First-principles data

[HSE06 ΔSCF on r2SCAN geometries] low-density non-crystalline InGaZnO4 (mass density 4.75 g/cm³), Zn atom (with a share of the trapped electrons; neighbours O at 1.92, 1.95 and 1.99 Å; nearest metal In at 2.68 Å; 1.59 Å from the defect) at an O vacancy (charge 0; the missing O was bonded to 1 In and 3 Zn; nearest metals Zn at 1.6 Å, In at 1.6 Å, Zn at 2.3 Å, Zn at 3.0 Å and Zn at 3.1 Å) (remark: not checked against measurements; a learned potential made the glass; includes a lasting rearrangement of the glass): EB(Zn 2p) − ⟨EB(Zn 2p, defect-free film)⟩ = -0.39 eV